DFT results

A (11-20) film of K2CuCoH6 (about 11 Å thick (on the ordered crystal's own axes)) was studied in DFT-LDA, where its electron affinity equals 2.26 eV. the Ba$_2$N$_2$F (010) surface (C2/c) (8.2 Å thick film) was studied in r²SCAN+SOC, where its electron affinity equals 0.98 eV.